{"compound": "NiSi(010) (clean surface, Pnma indexing, b = shortest axis)", "system": "surface Ni atom (bonded to 5 Si, and to Se of the adsorbate; level with the adsorbate-free surface's top heavy atom) beside reacted H2Se (split into Se (on Ni and Si) and 2 × H (on Si)), coverage 0.89 × 10¹⁴ cm⁻²", "method": "RPBE ΔSCF on r2SCAN+rVV10 geometries", "remark": "its lab check passed, but had no case like this; the thin slab distorts; the surface is metastable, as it has a lower form; its calibration, in a metal, may not carry over; other products may be lower", "Ni 2p3/2 BE (vs. EF, one-point calibration to experiment) [eV]": 853.02}
{"compound": "gaseous OsCl3", "system": "name: osmium trichloride", "method": "ωB97M-V without VV10//ωB97X-D3(BJ)", "dipole moment [D]": 0.43}
{"compound": "reaction Mo((CH3)3CN)2(N(CH3)2)(NH2)* + H* → Mo((CH3)3CN)2(NH2)* + HN(CH3)2* on Mo/N-terminated β-Mo2N(001)", "method": "optB88-vdW//rev-vdW-DF2", "remark": "the same calculation in rev-vdW-DF2 missed its lab check; the program warned about an electronic state; the saddle is only one stage's, and another may be higher; DFT didn't follow the whole path", "activation energy relative to the separately adsorbed reactants [eV]": 1.62}
{"compound": "bare copper(111)", "system": "reaction RuO4 → RuO3* + O* at a full inhibitor layer of benzenethiol (bound by PhSH → C6H5S* + ½ H2; 5.4 per nm²), less one molecule per cell,, A = 1.48 nm² per cell", "method": "rev-vdW-DF2//r2SCAN+rVV10", "remark": "not checked against measurements; the inhibitors move aside, over an unknown barrier", "reaction energy before product desorption, relative to the separated reactants [eV]": -1.41}